{"formula": "SrCaSn2O6", "sg": "Fm-3m", "xc": "LDA", "electron effective mass m* [m0]": 0.21}